Within MACE-MPA-0 (machine-learned potential), MgZn₄S₄Se [R3m, rhombohedral] (+4.5% strain applied along the [0001] axis) is found to have a V/N of 22 Å3/atom.